Calculated properties

According to r2SCAN meta-GGA, an O atom (neighbours Ga at 1.89 Å (which has 5 O), Zn at 2.20 Å (4 O), In at 2.20 Å (6 O), In at 2.21 Å (5 O), Zn at 2.47 Å (4 O); 2.78 Å from the defect) at an O vacancy holding one H (charge +1; as H on metal; the missing O was bonded to 2 In and 2 Zn; nearest metals Zn at 1.7 Å, Zn at 2.0 Å, In at 2.1 Å, In at 3.0 Å and In at 3.5 Å) in InGaZnO<sub>4</sub> quenched into the amorphous state at 270 K ps⁻¹ (remark: not checked against measurements; a learned potential made the glass; without the cell's charged background, about 0.2 eV higher per unit of positive charge; with the core hole its sign may differ) has an initial-state O 1s core-level binding energy shift relative to the O average in the defect-free film of 0.44 eV and an initial-state oxygen 1s core-electron binding energy minus that of the same atom without the defect of 0.36 eV.